First-principles data

compound  space group  functional  plasma energy [eV]  root mean square (RMS) electron velocity on the Fermi surface [×10⁵ m/s]  ρ_0 × λ [×10⁻¹⁶ Ω m²]  lowest plasma frequency ω_p [eV]  Drude plasma energy (maximum over directions) [eV]  resistivity–mean free path product along the best axis [×10⁻¹⁶ Ω m²]
WMn2  No. 194  r²SCAN  1.96  1.69  23.4  1.82  2.22  20.1